## Zr$_4$CSb$_2$As(11$\bar{2}$0) slab (P$\bar{3}$m1), film 9.0 angstroms in thickness
DFT (PBEsol) results
calculated band gap: 0.00 eV

## beta-PbO2 (P42/mnm)
HSEsol results
calculated band gap: 0.00 eV
experimental value: optical gap = 1.7 eV (β)

## IrAsTe (P2$_1$/c)
GW (G0W0@r²SCAN) results
calculated band gap: 0.92 eV

## Zr4CN3 (P-3m1), (11-20) surface, 8.0 Å film
HSE12 results
calculated band gap: 0.00 eV

## MgFeIr$_2$ (Fm$\bar{3}$m)
DFT (r2SCAN) results
calculated band gap: 0.00 eV

## Ni$_2$Zr$_3$Ge$_4$ (C2/m)
HSEsol results
calculated band gap: 0.00 eV

## Pb$_4$SnS$_4$Te (R3m)
HSE03 results
calculated band gap: 0.59 eV

## MgAg$_3$Ga$_3$(10$\bar{1}$1) slab (R$\bar{3}$m), film 12.6 angstroms in thickness
hybrid DFT (HSE06) results
calculated band gap: 0.00 eV

## Cd3HgSe4 (Pmn21), (010) surface, 14.9 Å film
hybrid DFT (HSE06) results
calculated band gap: 1.55 eV

## SrCuBi(11$\bar{2}$0) slab (P6$_3$/mmc), film 4.6 angstroms in thickness
HSE12 results
calculated band gap: 1.55 eV

## Ba$_2$PtNi(11$\bar{2}$0) slab (R3m), film 6.5 angstroms in thickness
hybrid DFT (HSE06) results
calculated band gap: 0.00 eV

## SnPtO4 (Cmmm), (100) surface, 6.5 Å film
HSEsol results
calculated band gap: 1.70 eV